First-principles data

- Ag on Mo's site in amorphous MoN, mean over sites: PBEsol on r2SCAN geometries (remark: not checked against measurements; a learned potential made the glass; some hops end in hardly any well; some hops differ from the host atom's; only 1 site gave a value; sites were chosen for an easy hop of the host's atom) E_a(vacancy hop) − E_a(Mo self-hop), from barrier difference minus vacancy binding -2.30 eV
- substitutional iridium on an molybdenum site in a-MoN, unweighted average over sites: PBEsol on r2SCAN geometries (remark: not checked against measurements; a learned potential made the glass; some hops end in hardly any well; only 2 sites gave a value; sites were chosen for an easy hop of the host's atom) E_a(vacancy hop) − E_a(Mo self-hop), from barrier difference minus vacancy binding -0.57 eV